DFT results

DFT-HSE06 predicts that the Mo₄V(100) surface in C2/m (thickness t = 12.6 Å) has a calculated band gap of 0.0 eV.